| Formula | Case | Theory | Remark | Result |
|---|---|---|---|---|
| a-SiO2 slab with 4.1 surface OH per nm² | reaction OctSH → C8H17S* + H* (by S-H scission, opening one of the surface's Si-O bonds; OctSH = 1-octanethiol), A = 2.90 nm², P = 10 Pa | transition-state theory on HSE06-D3(BJ)//r2SCAN+rVV10 | r2SCAN+rVV10 missed its lab check on sticking probabilities; a lower path may exist; one patch of a glass that a learned potential made; the slab has a lower form; with estimated vibrations | Arrhenius activation energy of the reaction from the adsorbed state at 250 °C 1.84 eV; log k (base 10, k in s⁻¹) for the surface reaction from the adsorbed state at 250 °C -5.7; base-10 logarithm of the reverse rate coefficient in s⁻¹ at 250 °C 2.3; log10 of forward reaction events per site per second at 250 °C, disregarding the reverse reaction -9.5 |
| a-Si3N4 with 4.3 NH2/nm² and 4.3 NH/nm² | reaction [CH3O3S]* + Mo(CO)6 → [CH3O3S]Mo(CO)5* + CO at a full inhibitor layer of methanesulfonic acid (bound by MeSO3H + NH2* → CH3SO3* + NH3; 3.4 per nm²), A = 1.16 nm², P = 10 Pa | transition-state theory on r2SCAN+rVV10 | not checked against measurements; its edge-sharing tetrahedra may be unusually reactive; one patch of a glass that a learned potential made; the slab has a lower form; with estimated vibrations | Arrhenius activation energy of the reaction from the adsorbed state at 250 °C 1.37 eV; log10 A (s⁻¹), reaction from the adsorbed state, 250 °C 12.9; log k (base 10, k in s⁻¹) for the surface reaction from the adsorbed state at 250 °C -0.3; base-10 logarithm of the reverse rate coefficient in s⁻¹ at 250 °C 10.4; log10 γ (γ = reaction probability per collision) at 250 °C -11.3 |
| bare Ru(0001) | reaction AlMe2(OiPr) → AlMe(OiPr)* + Me* (AlMe2(OiPr) = isopropoxodimethylaluminium) at a full inhibitor layer of bis(dimethylamino)dimethylsilane (bound by SiMe2(NMe2)2 → SiC6H17N2* + ½ H2; 1.9 per nm²), less one molecule per cell,, 1.57 nm² cell, gas at 10 Pa | transition-state theory on r2SCAN+rVV10 | not checked against measurements; from a constrained structure, not a true saddle; with estimated vibrations | Arrhenius activation energy of the reaction from the adsorbed state at 250 °C 0.07 eV; log10 A (s⁻¹), reaction from the adsorbed state, 250 °C 13.1; log k (base 10, k in s⁻¹) for the surface reaction from the adsorbed state at 250 °C 12.4; base-10 logarithm of the reverse rate coefficient in s⁻¹ at 250 °C 12.1; log10 of forward reaction events per site per second at 250 °C, disregarding the reverse reaction 4.3 |
| a-Al2O3 slab with 7.2 surface OH per nm² | reaction O-[C4H11Si]* + MoCl5 → O-MoCl4* + [C4H11Si]Cl at a full inhibitor layer of butylsilane (bound by SiH3(nBu) + H* → SiC4H11* + H2; 2.7 per nm²), A = 1.11 nm², P = 10 Pa | transition-state theory on rev-vdW-DF2//r2SCAN+rVV10 | not checked against measurements; an unconfirmed saddle; one patch of a glass that a learned potential made; the slab has a lower form; with estimated vibrations | Arrhenius activation energy of the reaction from the adsorbed state at 400 °C 0.65 eV; log k (base 10, k in s⁻¹) for the surface reaction from the adsorbed state at 400 °C 8.3; base-10 logarithm of the reverse rate coefficient in s⁻¹ at 400 °C 8.4; log10 γ (γ = reaction probability per collision) at 400 °C -4.4 |